DFT results

formula & case & method & remark & result \\
\hline
Si(001)-(2×1):Cl & reaction GeH4(g) + Cl* → GeH3* + HCl(g) (exchange with a surface group; the two bonds swap partners) at a surface Si atom, 2.36 nm² cell & r2SCAN+rVV10 & not checked against measurements & adsorption energy before reaction (negative if bound) -0.13 eV; reaction energy after desorption of the gaseous product, relative to the separated reactants 0.47 eV; E$_{rxn}$ with the gaseous product still adsorbed, relative to the separated reactants 0.60 eV \\
α-cristobalite SiO2(101) with 4.9 Cl per nm² & etch step (*O)3SiCl + H2O(g) → (*O)3Si(OH) + HCl(g) (H2O replacing Cl), 1.63 nm² cell & rev-vdW-DF2//r2SCAN+rVV10 & not checked against measurements & adsorption energy before reaction (negative if bound) -0.20 eV; ΔE$_r$ from isolated reactants to desorbed products -0.17 eV; energy change from the separated reactants to the products as adsorbed, desorption not included -0.40 eV; ΔE$_{des}$ of the gaseous product 0.23 eV \\